Calculated properties

## Li₂InBS₄ in I4̄
optPBE-vdW results
E_f: -0.99 eV atom⁻¹

## PtAuBi₂ in P3̄m1
DFT-PBEsol results
E_f: -0.18 eV atom⁻¹